LDA run on Co2Ag2CuNi (space group C2/m) (remark: doubtful: it includes the strain energy of another functional's geometry) finished: ΔHf = 0.3 eV per atom
r²SCAN-L run on ScPd6Te (space group P4/mmm) finished: ΔHf = -0.5 eV per atom
HSE06+D3 run on BF2 (space group P21/c), at a pressure of 1 GPa finished: largest B–ligand distance in the first coordination shell = 1.328 angstrom, ΔV/V0 = -7.842 %
OFR2 run on CoMn2Si3 (space group Cmmm) finished: magnetic moment per atom = 0.0 Bohr magnetons per atom
RPA@r²SCAN run on ZnSiSe (space group P3m1) finished: ΔHf = 0.1 eV per atom
WC run on FeRh5 (space group P4/mmm) (remark: not the ground state) finished: DOS within ~0.2 eV of EF = 1.277 states/eV per atom, spin polarisation in the vicinity of the Fermi level = 3.86 %, largest atomic spin magnetic moment = 2.350 Bohr magnetons, orbital part of the moment on the most strongly magnetic element = 0.073 Bohr magnetons
r2SCAN run on AlAgMg2 (space group P63/mmc) finished: ΔHf = -0.1 eV per atom
PBEsol run on Pt4ZrHfSc2La2 (space group C222) finished: Debye characteristic temperature from elastic data = 198.9 K
HSE06 run on HfCrCN (space group P21/c) (remark: doubtful: it includes the strain energy of another functional's geometry) finished: total-energy difference E − E(ordered I-4m2) = -0.577 meV atom⁻¹
PET-OMAD-S (machine-learned potential) run on Pb4Cd2Se3S3 (space group P1) finished: ΔHf = -0.5 eV per atom
PBEsol run on SnCu3In2Sb3 (space group Cm) finished: DOS within ~0.2 eV of EF = 0.447 states/eV per atom
GLLB-SC run on Pt2HfS6 (space group C2/m) finished: calculated minimum direct band gap = 1.796 eV
optB86b-vdW run on AlCuAg2Sc4 (space group R-3m) finished: DOS within ~0.2 eV of EF = 0.896 states/eV per atom
SevenNet-l3i5+D3(BJ) (machine-learned potential) run on Sn3SiO8 (space group C222) finished: incompressibility = 161 GPa
CHGNet 0.3.0 (machine-learned potential) run on WAs (space group Pnma), ε_biax = +3% in the (001) plane finished: energy relative to the unstrained structure = 10.83 meV atom⁻¹, average of the two in-plane principal stresses (tension taken as positive) = 3.187 GPa
PBEsol run on Sn8Pt3Pd (space group Pm-3m) finished: ΔHf = -0.5 eV per atom